| Formula | System | Theory | Remark | NQCC C_Q for ¹⁷O [MHz] | Quadrupolar asymmetry |
|---|---|---|---|---|---|
| InGaZnO$_4$ in the amorphous phase | O atom (neighbours Ga at 1.87 Å (which has 5 O), Zn at 1.91 Å (4 O), In at 2.10 Å (5 O); 2.56 Å from the defect) at interstitial H (charge -1; as H on metal; nearest metals Zn at 1.6 Å, In at 2.0 Å, Zn at 2.5 Å, Zn at 2.5 Å and Ga at 3.0 Å) | HSE06 on r²SCAN geometries | such values missed their lab check; a learned potential made the glass; usually not the lowest form at this charge | 4.43 | 0.70 |